Within r²SCAN+rVV10, a (010) slab of BaCuInS3 in Pmn21 is found to have an E_vac − E_VBM of 4.5 eV.

Within r²SCAN, a (010) slab of ordered Hg0.25Zn0.75O in Pmn21 is found to have an E_vac − E_VBM of 5.9 eV.